Crystal  Symmetry  System  Functional  Result
Zn2Pt3O8  P63mc  temperature: 300  Boltzmann equation in PBEsol  mean lattice thermal conductivity at 300 K by the Boltzmann equation in PBEsol 15.15 W/(m K); lattice thermal conductivity in its worst direction at 300 K by the Boltzmann equation in PBEsol 5.61 W/(m K); ratio of the best direction's lattice thermal conductivity to the worst's at 300 K by the Boltzmann equation in PBEsol 3.55; mean width of the phonons, as a share of their frequency, at 300 K by the Boltzmann equation in PBEsol 1.1 %; share of the lattice thermal conductivity that is tunnelling between modes at 300 K by the Boltzmann equation in PBEsol 2 %
BeSrF₄  P2₁/c, No. 14  temperature: 300  Boltzmann equation in PBEsol  mean lattice thermal conductivity at 300 K by the Boltzmann equation in PBEsol 1.45 W/(m K); lattice thermal conductivity in its worst direction at 300 K by the Boltzmann equation in PBEsol 1.33 W/(m K); ratio of the best direction's lattice thermal conductivity to the worst's at 300 K by the Boltzmann equation in PBEsol 1.20; mean width of the phonons, as a share of their frequency, at 300 K by the Boltzmann equation in PBEsol 4.8 %; share of the lattice thermal conductivity that is tunnelling between modes at 300 K by the Boltzmann equation in PBEsol 30 %
rhombohedral GaF₃  -  temperature: 300  Boltzmann equation in PBEsol  mean lattice thermal conductivity at 300 K by the Boltzmann equation in PBEsol 9.19 W/(m K)
Zn2GaTaN4  I-42m  temperature: 300, grain: 20  Boltzmann equation in PBEsol  mean lattice thermal conductivity at 300 K by the Boltzmann equation in PBEsol 45.54 W/(m K); lattice thermal conductivity in PBEsol at 300 K in grains of 20 nm 7.80 W/(m K)
PtPrSb  F-43m, No. 216  temperature: 300  Boltzmann equation in PBEsol  mean lattice thermal conductivity at 300 K by the Boltzmann equation in PBEsol 2.85 W/(m K); lattice thermal conductivity in its worst direction at 300 K by the Boltzmann equation in PBEsol 2.85 W/(m K); ratio of the best direction's lattice thermal conductivity to the worst's at 300 K by the Boltzmann equation in PBEsol 1.00; mean width of the phonons, as a share of their frequency, at 300 K by the Boltzmann equation in PBEsol 2.9 %; share of the lattice thermal conductivity that is tunnelling between modes at 300 K by the Boltzmann equation in PBEsol 2 %
CuNaO₂  Pnma, No. 62  temperature: 300  Boltzmann equation in PBEsol  mean lattice thermal conductivity at 300 K by the Boltzmann equation in PBEsol 10.50 W/(m K)
Sm₂OSeF₂  P6₃/m, No. 176  temperature: 300  Boltzmann equation in PBEsol  mean lattice thermal conductivity at 300 K by the Boltzmann equation in PBEsol 3.32 W/(m K); lattice thermal conductivity in its worst direction at 300 K by the Boltzmann equation in PBEsol 1.99 W/(m K); ratio of the best direction's lattice thermal conductivity to the worst's at 300 K by the Boltzmann equation in PBEsol 3.01; mean width of the phonons, as a share of their frequency, at 300 K by the Boltzmann equation in PBEsol 1.7 %; share of the lattice thermal conductivity that is tunnelling between modes at 300 K by the Boltzmann equation in PBEsol 10 %
RbCs₂SbO₃  P2₁3, No. 198  temperature: 300  Boltzmann equation in PBEsol  mean lattice thermal conductivity at 300 K by the Boltzmann equation in PBEsol 0.50 W/(m K); lattice thermal conductivity in its worst direction at 300 K by the Boltzmann equation in PBEsol 0.50 W/(m K); ratio of the best direction's lattice thermal conductivity to the worst's at 300 K by the Boltzmann equation in PBEsol 1.00; mean width of the phonons, as a share of their frequency, at 300 K by the Boltzmann equation in PBEsol 7.6 %; share of the lattice thermal conductivity that is tunnelling between modes at 300 K by the Boltzmann equation in PBEsol 37 %
GaCeSbO₆  P312, No. 149  -  Boltzmann equation in PBEsol  mean lattice thermal conductivity at 300 K by the Boltzmann equation in PBEsol 9.44 W/(m K)
BeAuScS3  P3m1  temperature: 300  Boltzmann equation in PBEsol  mean lattice thermal conductivity at 300 K by the Boltzmann equation in PBEsol 6.53 W/(m K)
β-PtO2  Pnnm  temperature: 300  Boltzmann equation in PBEsol  mean lattice thermal conductivity at 300 K by the Boltzmann equation in PBEsol 139.9 W/(m K); lattice thermal conductivity in its worst direction at 300 K by the Boltzmann equation in PBEsol 99.97 W/(m K); ratio of the best direction's lattice thermal conductivity to the worst's at 300 K by the Boltzmann equation in PBEsol 2.13; mean width of the phonons, as a share of their frequency, at 300 K by the Boltzmann equation in PBEsol 0.2 %; share of the lattice thermal conductivity that is tunnelling between modes at 300 K by the Boltzmann equation in PBEsol 0.0 %
Th₂O₃Se  P4/nmm, No. 129  temperature: 300  Boltzmann equation in PBEsol  mean lattice thermal conductivity at 300 K by the Boltzmann equation in PBEsol 8.44 W/(m K)
ThNCl  P4/nmm  temperature: 300  Boltzmann equation in PBEsol  mean lattice thermal conductivity at 300 K by the Boltzmann equation in PBEsol 7.88 W/(m K)
TaVO5  Cmcm  temperature: 300  Boltzmann equation in PBEsol  mean lattice thermal conductivity at 300 K by the Boltzmann equation in PBEsol 2.37 W/(m K); lattice thermal conductivity in its worst direction at 300 K by the Boltzmann equation in PBEsol 1.33 W/(m K); ratio of the best direction's lattice thermal conductivity to the worst's at 300 K by the Boltzmann equation in PBEsol 2.33; mean width of the phonons, as a share of their frequency, at 300 K by the Boltzmann equation in PBEsol 6.7 %; share of the lattice thermal conductivity that is tunnelling between modes at 300 K by the Boltzmann equation in PBEsol 23 %
TaUFrO₆  P2/c, No. 13  temperature: 300  Boltzmann equation in PBEsol  mean lattice thermal conductivity at 300 K by the Boltzmann equation in PBEsol 1.29 W/(m K); lattice thermal conductivity in its worst direction at 300 K by the Boltzmann equation in PBEsol 1.24 W/(m K); ratio of the best direction's lattice thermal conductivity to the worst's at 300 K by the Boltzmann equation in PBEsol 1.08; mean width of the phonons, as a share of their frequency, at 300 K by the Boltzmann equation in PBEsol 5.9 %; share of the lattice thermal conductivity that is tunnelling between modes at 300 K by the Boltzmann equation in PBEsol 47 %
PtCa₂O₄  Cmmm, No. 65  -  Boltzmann equation in PBEsol  mean lattice thermal conductivity at 300 K by the Boltzmann equation in PBEsol 21.15 W/(m K)